Computed values

When Ni3 Pd1 Si2 [P4mm, no. 99] is calculated with DFT-LDA, the calculated E$_{gap}$ is 0.0 eV.

We ran r2SCAN meta-GGA on Cu1 Ni5 [P4/mmm, no. 123] and found that its calculated E$_{gap}$ is 0.0 eV.

We ran optB88-vdW on Hf1 Te2 [P6$_{3}$mc, no. 186] ((0001) in-plane biaxial strain of +2%) and found that its calculated E$_{gap}$ is 0.0 eV.

We ran r²SCAN0 on Cs1 Ir1 S2 [R3m, no. 160] and found that its calculated E$_{gap}$ is 3.4 eV.

We ran DD-r²SCANH on Pb2Sn2Se2STe [Cm] and found that its calculated E$_{gap}$ is 0.6 eV.

We ran HSE06 hybrid DFT on AuGaS2 [I-42m] and found that its calculated E$_{gap}$ is 2.9 eV.

When SmBi2O4Cl [P4/mmm] is calculated with HSE06 hybrid DFT, the calculated E$_{gap}$ is 0.0 eV.

We ran HSE06 hybrid DFT on Hf3 O8 Sn1 [P-43m, no. 215] and found that its calculated E$_{gap}$ is 5.8 eV.

When MoTaNbC3 [P4mm] is calculated with HSE06 hybrid DFT, the calculated E$_{gap}$ is 0.0 eV.

We ran DD-r²SCANH on InSnBr3 [C2/m] and found that its calculated E$_{gap}$ is 3.1 eV.

We ran HISS on K2 Li2 O4 Pt1 [C2/m, no. 12] and found that its calculated E$_{gap}$ is 4.0 eV.

When Cd4 Mg2 S3 Se3 [P3m1, no. 156] (P = 3 GPa) is calculated with r2SCAN meta-GGA, the calculated E$_{gap}$ is 1.7 eV.